Simulation summary

Ba2Ti6O11N2 (space group Cm) by hybrid DFT (HSE06) => calculated electronic band gap 3.52 eV
MnFe6Co (space group R-3m) by DFT (r2SCAN) => ΔHf -0.01 eV/atom
Na4Al3Si3O12Cl (space group P-43n) by DFT (r2SCAN) => O quadrupolar coupling constant CQ (absolute value) 3.63 MHz, highest ν_NQR(O) 1.07 MHz, electric field gradient Vzz at Cl 0.00 ×10²¹ V/m²
Tl3AcNp2Te6 (space group C2/m) by r2SCAN+rVV10 => hole effective density of states (Nv) at room temperature 5e+18 cm⁻³, energy separation to the next valence band of the same spin 0.28 eV, splitting between the highest spin-up and highest spin-down valence states 0.31 eV